Calculated properties

gaseous HfCl3(acac), name: (acetylacetonato)trichlorohafnium by G0W0@ωB97X-D3(BJ)//ωB97X-D3(BJ) (remark: not checked against measurements) -> IE of occupied level 7, numbered from the top with degenerate levels merged 12.3 eV, IE of occupied level 8, numbered from the top with degenerate levels merged 12.4 eV, IE of occupied level 9, numbered from the top with degenerate levels merged 12.7 eV, IE of occupied level 10, numbered from the top with degenerate levels merged 13.0 eV, IE of occupied level 11, numbered from the top with degenerate levels merged 13.7 eV, IE of occupied level 12, numbered from the top with degenerate levels merged 14.2 eV